ordered In₀.₂Ga₀.₂Al₀.₆P (space group Imm2, No. 44), (100) facet, 7.8 Å film by r²SCAN+D4 => surface energy 1.04 J/m²
TiPo (space group P6₃/mmc, No. 194), (11-20) facet, 7.4 Å film by r²SCAN+D3(BJ)+SOC (remark: doubtful: it includes the strain energy of another functional's geometry) => surface energy 0.75 J/m²
BaMgSi (space group Pnma, No. 62), (010) facet, 4.8 Å film by PBEsol+D3 => surface energy 0.93 J/m²
Sr₂PdAuIn₄ (space group Amm2, No. 38), (010) facet, 4.6 Å film by PBEsol => surface energy 0.88 J/m²